DFT results

HSE06 hybrid DFT gives the point defect Nb_Ga in β-Ga2O3 (charge +1, spin 1/2, on the Ga site with 6 O at a mean 2.00 Å, about Cs symmetry, nucleus: O with 3 Ga at 1.88 to 2.08 Å and 1 Nb at 2.14 Å, 2.14 Å from the atom with the most spin, mean of 2 alike) an isotropic hyperfine parameter a for ¹⁷O of 0.23 MHz, an anisotropic ¹⁷O hyperfine coupling constant b (A∥ = a + 2b) of -2.50 MHz, a ¹⁷O quadrupole coupling constant of -2.53 MHz, an EFG asymmetry parameter η of 0.61, an atomic spin population (Voronoi partitioning) of 0.033 electrons and a spin-up minus spin-down p occupation in the atom's PAW sphere of 0.003 electrons. PBEsol on HSE06 geometries predicts that Ta on Hf's site next to Zr on Hf's site in monoclinic HfO2 (space group P21/c) (charge -1, spin 1, about C1 symmetry, nucleus: O with 1 Zr at 2.15 Å, 2 Hf at 2.15 to 2.23 Å and 1 Ta at 2.20 Å, 2.2 Å from the atom with the most spin) has an isotropic hyperfine parameter a for ¹⁷O of 2.37 MHz, an anisotropic ¹⁷O hyperfine coupling constant b (A∥ = a + 2b) of -2.29 MHz, a ¹⁷O quadrupole coupling constant of -1.06 MHz and an atomic spin population (Voronoi partitioning) of 0.084 electrons. DD-PBE0 on HSE06 geometries gives the O_C–Ge_C pair in C (space group Fd-3m) (charge +1, spin 1/2, about Cs symmetry, nucleus: O with 2 C at 1.47 Å and 1 Ge at 1.77 Å, part of the defect, 2.09 Å from the atom with the most spin) an isotropic hyperfine parameter a for ¹⁷O of -209 MHz, an anisotropic ¹⁷O hyperfine coupling constant b (A∥ = a + 2b) of -11.5 MHz, a ¹⁷O quadrupole coupling constant of 10.1 MHz and an atomic spin population (Voronoi partitioning) of 0.087 electrons. HSE06 hybrid DFT gives the Si_C–O_C pair in 4H-SiC (4H polytype, charge +1, spin 1/2, on the hexagonal site of C and the quasi-cubic site of C, about Cs symmetry, nucleus: O with 3 Si at 1.78 to 1.81 Å, part of the defect, 2.7 Å from the atom with the most spin) (remark: this charge is never the stable one) an isotropic hyperfine parameter a for ¹⁷O of -139 MHz, an anisotropic ¹⁷O hyperfine coupling constant b (A∥ = a + 2b) of -8.62 MHz, a ¹⁷O quadrupole coupling constant of 6.57 MHz, an EFG asymmetry parameter η of 0.06, an atomic spin population (Voronoi partitioning) of 0.103 electrons and a s contribution to the site's PAW-sphere spin magnetisation of 0.014 electrons. DD-PBE0 on HSE06 geometries predicts that the Cu_i–Ca_Al pair in α-Al2O3 (space group R-3c) (charge +1, spin 1/2, about C1 symmetry, nucleus: O with 1 Cu at 1.86 Å, 3 Al at 1.87 to 2.08 Å and 1 Ca at 2.31 Å, 1.86 Å from the atom with the most spin) has an isotropic hyperfine parameter a for ¹⁷O of -39.1 MHz, an anisotropic ¹⁷O hyperfine coupling constant b (A∥ = a + 2b) of -17.8 MHz, a ¹⁷O quadrupole coupling constant of -2.79 MHz and an atomic spin population (Voronoi partitioning) of 0.093 electrons. r2SCAN on HSE06 geometries predicts that Ca on Y's site next to Si on Y's site in cubic Y2O3 (space group Ia-3) (charge -1, spin 1/2, on the Y site with 6 O at a mean 2.28 Å and the Y site with 6 O at a mean 2.28 Å, about C1 symmetry, nucleus: O with 1 Si at 1.66 Å and 3 Y at 2.52 to 2.68 Å, 2.66 Å from the atom with the most spin) (remark: this charge is never the stable one; in a test radical the isotropic part was over 25% off the all-electron value) has an isotropic hyperfine parameter a for ¹⁷O of -34.5 MHz and an anisotropic ¹⁷O hyperfine coupling constant b (A∥ = a + 2b) of -2.05 MHz. PBEsol on HSE06 geometries gives Ga on Zr's site next to Ti on Zr's site in monoclinic ZrO2 (space group P21/c) (charge 0, spin 1/2, about C1 symmetry, nucleus: O with 1 Ga at 1.99 Å and 3 Zr at 2.22 to 2.40 Å, 2.59 Å from the atom with the most spin) (remark: a lower, rearranged state exists) an isotropic hyperfine parameter a for ¹⁷O of -5.88 MHz, an anisotropic ¹⁷O hyperfine coupling constant b (A∥ = a + 2b) of -11.4 MHz, a ¹⁷O quadrupole coupling constant of -2.59 MHz and an atomic spin population (Voronoi partitioning) of 0.071 electrons. HSE06 hybrid DFT predicts that the Ti_Mg–Na_Mg pair in B1 MgO (charge -1, spin 1, about C2v symmetry, nucleus: O with 5 Mg at 2.03 to 2.10 Å and 1 Ti at 2.20 Å, 2.2 Å from the atom with the most spin, mean of 2 alike) has an isotropic hyperfine parameter a for ¹⁷O of 1.23 MHz, an anisotropic ¹⁷O hyperfine coupling constant b (A∥ = a + 2b) of 1.71 MHz, a ¹⁷O quadrupole coupling constant of -0.24 MHz, an EFG asymmetry parameter η of 0.09, an atomic spin population (Voronoi partitioning) of 0.056 electrons and a spin-up minus spin-down p occupation in the atom's PAW sphere of 0.015 electrons. DD-PBE0 on HSE06 geometries gives the Ti_Hf–P_Si pair in zircon-type HfSiO4 (charge -1, spin 1, about Cs symmetry, nucleus: O with 1 P at 1.51 Å and 1 Hf at 2.13 Å, 2.73 Å from the atom with the most spin) an isotropic hyperfine parameter a for ¹⁷O of -13.7 MHz, an anisotropic ¹⁷O hyperfine coupling constant b (A∥ = a + 2b) of -1.21 MHz, a ¹⁷O quadrupole coupling constant of -6.11 MHz and an atomic spin population (Voronoi partitioning) of 0.026 electrons. DD-PBE0 on HSE06 geometries gives the Na_i–N_O pair in α-quartz SiO2 (charge +1, spin 1/2, about C1 symmetry, nucleus: O with 2 Si at 1.61 Å, 2.67 Å from the atom with the most spin) an isotropic hyperfine parameter a for ¹⁷O of -11.6 MHz, an anisotropic ¹⁷O hyperfine coupling constant b (A∥ = a + 2b) of -3.70 MHz, a ¹⁷O quadrupole coupling constant of -5.41 MHz and an atomic spin population (Voronoi partitioning) of 0.019 electrons. PBEsol on HSE06 geometries gives the Mo_In–Mg_In pair in bixbyite In2O3 (charge +1, spin 1/2, on the In site with 6 O at a mean 2.18 Å and the In site with 6 O at a mean 2.19 Å, about C1 symmetry, nucleus: O with 1 Mo at 1.97 Å and 3 In at 2.27 to 2.36 Å, 1.97 Å from the atom with the most spin) an isotropic hyperfine parameter a for ¹⁷O of -5.14 MHz, an anisotropic ¹⁷O hyperfine coupling constant b (A∥ = a + 2b) of -6.30 MHz, a ¹⁷O quadrupole coupling constant of 1.95 MHz and an atomic spin population (Voronoi partitioning) of 0.045 electrons. HSE06 hybrid DFT gives the Na_Zn–Na_Zn pair in wurtzite ZnO (charge -1, spin 1/2, about Cs symmetry, nucleus: O with 3 Zn at 1.92 to 1.93 Å and 1 Na at 2.19 Å, 3.3 Å from the atom with the most spin) an isotropic hyperfine parameter a for ¹⁷O of -3.39 MHz, an anisotropic ¹⁷O hyperfine coupling constant b (A∥ = a + 2b) of -4.51 MHz, a ¹⁷O quadrupole coupling constant of 3.55 MHz, an EFG asymmetry parameter η of 0.16, an atomic spin population (Voronoi partitioning) of 0.025 electrons and a s contribution to the site's PAW-sphere spin magnetisation of 0.001 electrons. DD-PBE0 on HSE06 geometries gives N on O's site next to Sr on Hf's site in HfZrO4 (space group Pc) (polar orthorhombic phase, Hf and Zr in alternate (001) planes, charge +2, spin 1/2, on the O site with 2 Hf and 1 Zr at a mean 2.11 Å, about C1 symmetry, nucleus: O with 1 N at 1.35 Å, 2 Hf at 2.35 Å and 2 Zr at 2.48 to 2.51 Å, 1.35 Å from the atom with the most spin) an isotropic hyperfine parameter a for ¹⁷O of -16.8 MHz, an anisotropic ¹⁷O hyperfine coupling constant b (A∥ = a + 2b) of -30.6 MHz, a ¹⁷O quadrupole coupling constant of -11.6 MHz and an atomic spin population (Voronoi partitioning) of 0.165 electrons. r2SCAN on HSE06 geometries predicts that the point defect Tc_Ge in rutile GeO2 (charge +1, spin 1, about C2h symmetry, nucleus: O with 2 Ge at 1.88 to 1.92 Å and 1 Tc at 1.94 Å, 1.94 Å from the atom with the most spin, mean of 2 alike) (remark: the ground state is unsure; in a test radical the isotropic part was over 25% off the all-electron value) has an isotropic hyperfine parameter a for ¹⁷O of -5.88 MHz and an anisotropic ¹⁷O hyperfine coupling constant b (A∥ = a + 2b) of -5.19 MHz. r2SCAN on HSE06 geometries gives the Zn_Ga–Hf_In pair in InGaZnO4 (space group P2/m) (Ga and Zn ordered in rows, charge +1, spin 1/2, on the In site with 6 O at a mean 2.19 Å, about Cs symmetry, nucleus: O with 3 Zn at 1.97 to 1.98 Å and 1 Ga at 1.99 Å, 2.65 Å from the atom with the most spin) (remark: in a test radical the isotropic part was over 25% off the all-electron value) an isotropic hyperfine parameter a for ¹⁷O of -10.5 MHz and an anisotropic ¹⁷O hyperfine coupling constant b (A∥ = a + 2b) of -14.1 MHz. PBEsol on HSE06 geometries predicts that the point defect Os_Ti in tetragonal SrTiO3 (space group I4/mcm) (charge +3, spin 1/2, about C1 symmetry, nucleus: O with 1 Os at 1.82 Å, 1 Ti at 2.21 Å and 2 Sr at 2.75 to 2.80 Å, 1.82 Å from the atom with the most spin) (remark: some of the distortion may be the host's own) has an isotropic hyperfine parameter a for ¹⁷O of 0.72 MHz, an anisotropic ¹⁷O hyperfine coupling constant b (A∥ = a + 2b) of -1.42 MHz, a ¹⁷O quadrupole coupling constant of -1.12 MHz and an atomic spin population (Voronoi partitioning) of -0.014 electrons. r2SCAN on HSE06 geometries gives the Zn_Sn–Sb_Sn pair in rutile SnO2 (space group P42/mnm) (charge 0, spin 1/2, about Cs symmetry, nucleus: O with 2 Sn at 2.13 to 2.16 Å and 1 Zn at 2.27 Å, with the most spin) (remark: in a test radical the isotropic part was over 25% off the all-electron value) an isotropic hyperfine parameter a for ¹⁷O of -93.6 MHz and an anisotropic ¹⁷O hyperfine coupling constant b (A∥ = a + 2b) of -116 MHz.